crystal, symmetry, functional, remark, energy of formation [eV/atom]
La6Al2O, Fm-3m, HSE06, doubtful: it includes the strain energy of another functional's geometry, -0.76